Calculated properties

ZnAu3Sc2 in P-3m1; HSE06 hybrid DFT; calculated band gap: 0.0 eV
CuCsFr2F6 in Fm-3m, lattice fixed to that of Fr2CsAgF6; HSE06 hybrid DFT; calculated band gap: 4.1 eV
Sn2Al3RuSc3 in P-62m; HISS; calculated band gap: 0.0 eV
BiSbTe5 in Cm; HSE06+D3(BJ); calculated band gap: 0.6 eV